First-principles data

compound	case	method	remark	result
In in place of Zn at the 180° domain wall on (21-30) in wurtzite ZnO	an IDB* with a kink every 2½ cells, whose step moves those kinks, charge +1, one defect per 89 Å² of wall	HSE06 on r2SCAN+rVV10 geometries	not checked against measurements; uncorrected for its images' field, which can attract the wall	binding energy to the wall (positive if they attract) 0.025 eV; size of its energy difference between the two domains 0.000 eV
Gd in place of Hf at the 180° domain wall on (110) in polar orthorhombic (Pca21) HfO2	with the tetragonal pattern reversed and the polar layers in register, charge -1, defect at (0, 0, 0) of the non-polar parent's cell, one defect per 73 Å² of wall	r2SCAN+rVV10	not checked against measurements; uncorrected for its images' field, which can attract the wall	binding energy to the wall (positive if they attract) 0.057 eV; size of its energy difference between the two domains 0.001 eV
Ta replacing Hf together with N replacing O, at the 180° domain wall on (100) in polar orthorhombic HfO₂ (Pca2₁)	with the tetragonal pattern reversed and the polar layers in register, charge 0, defect at (0, 0, 0) and (0.25, -0.25, 0.25) of the non-polar parent's cell, 3-fold O site, one defect per 51 Å² of wall	r2SCAN on r2SCAN+rVV10 geometries	not checked against measurements; the wall slides freely from some places	binding energy to the wall (positive if they attract) 0.109 eV
N in place of O at the head-to-tail 90° domain wall on (101) in tetragonal PbTiO3	charge -1, defect at (0.5, 0, 0.5) of the non-polar parent's cell, one defect per 89 Å² of wall	PBEsol on r2SCAN+rVV10 geometries	not checked against measurements; the periodic cell distorts the wall's potential step; uncorrected for its images' field, which can attract the wall	binding energy to the wall (positive if they attract) 0.048 eV; size of its energy difference between the two domains 0.000 eV
La in place of Hf at the 180° domain wall on (010) in polar orthorhombic (Pca21) HfO2	with the tetragonal pattern kept and the polar layers in register, at +1% biaxial strain across the polar axis, charge -1, defect at (0, 0, 0) of the non-polar parent's cell, one defect per 53 Å² of wall	r2SCAN on r2SCAN+rVV10 geometries	not checked against measurements; uncorrected for its images' field, which can attract the wall	binding energy to the wall (positive if they attract) 0.214 eV; size of its energy difference between the two domains 0.001 eV
Y dopant on the Zn sublattice at the (213̄0)-plane 180° domain wall in wurtzite ZnO	an IDB* with a kink every 2½ cells, whose step moves those kinks, charge +1, one defect per 89 Å² of wall	r2SCAN on r2SCAN+rVV10 geometries	not checked against measurements; uncorrected for its images' field, which can attract the wall	binding energy to the wall (positive if they attract) 0.135 eV; size of its energy difference between the two domains 0.000 eV
In dopant on the Al sublattice at the (213̄0)-plane 180° domain wall in wurtzite AlN	an IDB* with a kink every 2½ cells, whose step moves those kinks, charge 0, one defect per 123 Å² of wall	HSE06 on r2SCAN+rVV10 geometries	not checked against measurements	binding energy to the wall (positive if they attract) 0.024 eV; size of its energy difference between the two domains 0.000 eV